First-principles data

According to r2SCAN+rVV10, the band of the antisymmetric N-H stretch of weakly hydrogen-bonded NH2 bonded to Si (9 modes per cell) on β-Si3N4(0001) with 6.0 NH2 and 6.0 NH per nm² (1.5 nm² cell) (remark: such values missed their lab check in r2SCAN+rVV10; rough for a hydrogen-bonded group) has a Morse estimate of the anharmonic vibrational wave number of 3441 cm⁻¹.